| formula | space group | functional | E_form [eV/atom] | experimental value |
|---|---|---|---|---|
| Na2MnSnS4 | I-4 | HSE06 | -1.01 | - |
| P | P63/mmc | r2SCAN | 0.05 | P (red): formation enthalpy = -17.5 kJ/mol (298.15 K) |